DFT results

Calculations on monoclinic SrAl2O4 with r2SCAN meta-GGA yield a shear modulus of elasticity of 49 GPa and a Young's modulus E of 123 GPa.
Calculations on cubic Tb3Sb5O12 in I-43m with r2SCAN meta-GGA yield a shear modulus of elasticity of 47 GPa and a Young's modulus E of 116 GPa.
Calculations on tetragonal Sc4SbTe3 in I4/mmm with r2SCAN+D4 yield a shear modulus of elasticity of 37 GPa and a Young's modulus E of 94 GPa.
Calculations on Mg3Al2Si3O12 in Ia-3d with r2SCAN meta-GGA yield a shear modulus of elasticity of 94 GPa and a Young's modulus E of 239 GPa. Measurements on it find a shear modulus of 92 GPa (pyrope, garnet, single crystal, 298 K).